Calculated properties

Task: estimate the ωB97M-V/SMD//B3LYP-D4 result for the first transition state (TS1) along the pathway by which HF breaks the In–O bond of InCl2(H2O)-OIn(OH)2(H2O) (a cluster representing In2O3) in water (3 further explicit waters, etchant at 1 mol/L, a path on which the metal first binds the new group; at this point: In-F forms).
Answer: In(central)–O(leaving) Wiberg index 0.37, intrinsic atomic orbital (IAO) charge on the In center 1.32 e, IAO partial charge of the leaving oxygen atom -0.89 e and Wiberg bond index of the forming In–F bond 0.12

Q: What does ωB97M-V/SMD//B3LYP-D4 give for TS2 for cleavage of the In–O bond of the In2O3 model cluster In(OH)2(H2O)-OIn(OH)2(H2O) by H3PO4 in water (3 further explicit waters, etchant at 1 mol/L, a path on which the metal first binds the new group; at this point: In-O forms and H transfer)?
A: The In(central)–O(leaving) Wiberg index is 0.34, the intrinsic atomic orbital (IAO) charge on the In center is 1.54 e, the IAO partial charge of the leaving oxygen atom is -0.90 e and the Wiberg bond index of the forming In–O bond is 0.21.